Simulation summary

MgSeS (R3m, no. 160)
functional: MPB, on r²SCAN with the gap of HSE06
remark: the shortest wavelength that was tried
shortest wavelength with anomalous dispersion in a waveguide: 1023 nm

HfTa3SiB3O16 (P-4m2)
functional: MPB, on r²SCAN with the gap of HSE06
shortest wavelength with anomalous dispersion in a waveguide: 532 nm

zircon (ZrSiO<sub>4</sub>)
functional: MPB, on r²SCAN with the gap of HSE06
shortest wavelength with anomalous dispersion in a waveguide: 536 nm

Be<sub>2</sub>SiC<sub>2</sub> (P6<sub>3</sub>mc, no. 186)
functional: MPB, on r²SCAN with the gap of HSE06
remark: the shortest wavelength that was tried
shortest wavelength with anomalous dispersion in a waveguide: 1137 nm

AlBS<sub>3</sub> (Cmc2<sub>1</sub>, no. 36)
functional: MPB, on r²SCAN with the gap of HSE06
shortest wavelength with anomalous dispersion in a waveguide: 913 nm

GaAl(BO3)2 (P2/c)
functional: MPB, on r²SCAN with the gap of HSE06
shortest wavelength with anomalous dispersion in a waveguide: 520 nm

LiSr<sub>2</sub>Ac<sub>3</sub>Al<sub>2</sub>Ta<sub>2</sub>O<sub>15</sub> (R-3c, no. 167)
functional: MPB, on r²SCAN with the gap of HSE06
shortest wavelength with anomalous dispersion in a waveguide: 552 nm

LiMg<sub>2</sub>Be<sub>8</sub>AlN<sub>8</sub> (C2/m, no. 12)
functional: MPB, on r²SCAN with the gap of HSE06
shortest wavelength with anomalous dispersion in a waveguide: 500 nm

LiScTi<sub>2</sub>O<sub>6</sub> (Pmc2<sub>1</sub>, no. 26)
functional: MPB, on r²SCAN with the gap of HSE06
shortest wavelength with anomalous dispersion in a waveguide: 615 nm

zinc-blende AlP (F-43m)
functional: MPB, on r²SCAN with the gap of HSE06
remark: the shortest wavelength that was tried
shortest wavelength with anomalous dispersion in a waveguide: 620 nm

La3ScO6 (R-3)
functional: MPB, on r²SCAN with the gap of HSE06
shortest wavelength with anomalous dispersion in a waveguide: 595 nm

scandium orthoaluminate perovskite (Pnma, no. 62)
functional: MPB, on r²SCAN with the gap of HSE06
shortest wavelength with anomalous dispersion in a waveguide: 543 nm

GaAlTeO<sub>6</sub> (P4<sub>2</sub>nm, no. 102), gap: G0W0
functional: MPB, on r²SCAN with the gap of G₀W₀@r²SCAN
shortest wavelength with anomalous dispersion in a waveguide: 514 nm

Li<sub>2</sub>Zn<sub>2</sub>S<sub>3</sub> (R-3m, no. 166)
functional: MPB, on r²SCAN with the gap of HSE06
shortest wavelength with anomalous dispersion in a waveguide: 683 nm

MgBe2AlN3 (R3m)
functional: MPB, on r²SCAN with the gap of HSE06
shortest wavelength with anomalous dispersion in a waveguide: 496 nm

ordered Mg<sub>0.5</sub>Cd<sub>0.5</sub>S (R3m, no. 160)
functional: MPB, on r²SCAN with the gap of HSE06
shortest wavelength with anomalous dispersion in a waveguide: 741 nm